Computed values

Crystal & lab value & Theory & Magnetic moment [Bohr magnetons per atom] \\
\hline
rhombohedral lanthanum ferrite & LaFeO3 (orthorhombic perovskite, Pnma): saturation moment per atom = 0.0088 μB (single crystal, in a saturating field, weak ferromagnetic moment of canted antiferromagnet, bulk) & WC & 0.0 \\